Simulation summary

Compound & Symmetry & Case & Functional & Remark & Result \\
\hline
In2Ti2O7 & Pnma & - & DFT-r2SCAN & - & E$_{f}$ -2.6 eV atom⁻¹ \\
V$_{3}$MoO$_{6}$ & R3, No. 146 & - & Meep, on r²SCAN+U with the gap of HSE06 & - & wire-grid polarizer extinction ratio at 248 nm 17.3 dB; TM transmittance of the wire-grid polarizer at 248 nm 57 % \\
Ba2Y2Zn8O13 & P1 & - & DFT-r2SCAN & - & LTC in the direction of easiest heat flow at 300 K from the phonon Boltzmann equation at the r2SCAN level 1.86 W/mK \\
Sr$_{3}$AlSbO$_{7}$ & I4mm, No. 107 & - & HSE06 with spin-orbit coupling & - & conduction-band-edge spin splitting calculated with HSE06 0.000 meV; E$_{g}$ (HSE06+SOC) 3.13 eV; spin splitting at the top of the valence band with the HSE06 hybrid functional 0.000 meV; HSE06 lowest direct band gap minus fundamental band gap, both including spin–orbit coupling 0.58 eV; ΔE$_{valley}$ (VBM, HSE06) 0.000 meV \\
Hf4C2N & C2/m & (001) surface & DFT-r2SCAN & - & workfunction 4.3 eV \\
CaCu$_{2}$Sc$_{2}$O$_{6}$ & I4/mmm, No. 139 & - & r²SCAN+U with the gap of HSE06, with independent particles & - & film extinction coefficient at 193 nm 0.98; thin-film refractive index (n) at λ = 193 nm 2.43 \\
Sr$_{3}$MoN$_{4}$ & C2/c, No. 15 & - & DFT-HSE06 & - & E$_{f}$ -0.9 eV atom⁻¹ \\
Mg$_{2}$CdSeS$_{2}$ & P3m1, No. 156 & - & r²SCAN+rVV10 & - & E$_{f}$ -1.3 eV atom⁻¹ \\
D019 Fe3Sn & P63/mmc & - & r²SCAN, with independent particles & - & film extinction coefficient at 193 nm 2.12; thin-film refractive index (n) at λ = 193 nm 2.08; thickness needed to block 193 nm light to OD 3 50 nm \\
La2Sn2O7 & Fd-3m & temperature: 300, grain: 20, mass of: La, mass: 45.0 & Boltzmann equation in the hybrid HSE06, with La's mass set to 45 & - & orientationally averaged lattice thermal conductivity κ$_{lat}$ with boundary scattering in 20 nm grains and a modified mass for one element (HSE06-BTE, T = 300 K) 2.80 W/mK \\
Rb$_{2}$Au$_{3}$Pb & Pmma, No. 51 & - & DFT-r2SCAN & - & D$_{calc}$ 8.92 g/cm³; formation energy ΔE$_{cp}$ relative to the most competing phases -11 meV atom⁻¹; cohesive energy per atom 2.78 eV atom⁻¹; DOS at E$_{F}$ 0.34 per eV per atom \\
Ag$_{2}$InGaTe$_{4}$ & I-4, No. 82 & - & r²SCAN+rVV10 & - & D$_{calc}$ 5.94 g/cm³; formation energy ΔE$_{cp}$ relative to the most competing phases 1 meV atom⁻¹; cohesive energy per atom 3.05 eV atom⁻¹ \\
Ba3AlSb3 & Cmce & - & DFT-HSE06 & - & calculated minimum direct energy gap 0.98 eV; bandgap calculated with spin–orbit coupling (SOC) 0.80 eV \\
K$_{2}$MgTe$_{2}$ & Ibam, No. 72 & - & r²SCAN+rVV10 & - & shear modulus of elasticity 8 GPa; Young's modulus (Y) 21 GPa \\
Hg3CdTe4 & P-43m & temperature: 300 & DFT-PBEsol & without scattering by electrons & largest eigenvalue of the κ$_{l}$ tensor at 300 K (Peierls–Boltzmann equation, DFT-PBEsol) 1.29 W/mK; PBEsol-BTE mean phonon thermal conductivity at 300 K neglecting phonon-isotope scattering 1.29 W/mK; phonon thermal conductivity in the a direction at 300 K from the BTE with PBEsol force constants 1.29 W/mK; κ$_{ph}$,b (300 K, PBEsol BTE) 1.29 W/mK; κ$_{lat}$,c (300 K, BTE, PBEsol) 1.29 W/mK \\
BaPdGe$_{2}$ & Pmmn, No. 59 & - & r²SCAN+rVV10 & - & E$_{f}$ -0.7 eV atom⁻¹ \\
Cu2CdSnTe2Se2 & C2 & - & r²SCAN+rVV10 & - & κ$_{lat}$ along the a axis at 300 K from the phonon Boltzmann equation in r2SCAN 3.67 W/mK; b-axis κ$_{l}$ at T = 300 K obtained by solving the BTE with the r²SCAN functional 4.12 W/mK; κ$_{ph}$ ∥ c (300 K, BTE, r2SCAN) 4.18 W/mK; Λ at κ$_{cum}$/κ$_{L}$ = 0.5 (r2SCAN phonon BTE, 300 K) 111.6 nm; directionally averaged lattice thermal conductivity κ$_{l}$ at 300 K for a monoisotopic composition (Peierls–Boltzmann equation, r2SCAN) 3.96 W/mK; Γ$_{4ph}$/Γ$_{total}$ of heat-carrying phonons at 300 K (r2SCAN, BTE) 17.4 % \\
BeZnSi$_{2}$P$_{4}$ & I-42m, No. 121 & - & evGW0 & - & calculated band-gap energy 1.8 eV \\
Ca$_{5}$ZnO$_{6}$ & C2/m, No. 12 & - & r²SCANh & - & ion-clamped dielectric constant 3.58; wavenumber of the lowest optical phonon at the Γ point 49 1/cm; ω$_{max}$(Γ) with LO–TO splitting 586 1/cm \\
ordered CdSe$_{0.8}$S$_{0.2}$ & Imm2, No. 44 & temperature: 300 & DFT-HSE06 & - & c-axis κ$_{l}$ at T = 300 K obtained by solving the BTE at the HSE06 level 8.98 W/mK \\
Na2ZrS3 & C2/m & - & a fit to the RPA's screening (on r²SCAN's bands) & - & screening parameter μ 1.22 Å⁻¹ \\
(111) RbCO$_{2}$N$_{4}$ surface & P-1, No. 2 & - & DFT-r2SCAN & - & γ$_{surf}$ 0.1 J/m^2 \\
SrMo$_{5}$O$_{8}$ & P2$_{1}$/c, No. 14 & - & DFT-HSE06 & - & ion-clamped dielectric constant 10.20; wavenumber of the lowest optical phonon at the Γ point 86 1/cm; ω$_{max}$(Γ) with LO–TO splitting 768 1/cm \\
Ca$_{2}$Sn$_{3}$O$_{8}$ & C2/m, No. 12 & - & DD-r²SCANH with spin-orbit coupling & - & DD-r2SCANH minimum direct gap minus fundamental gap 0.28 eV \\